formula  symmetry  functional  enthalpy of formation [eV atom⁻¹]
InB₃As₂Sb₂  R3m  hybrid DFT (HSE06)  0.24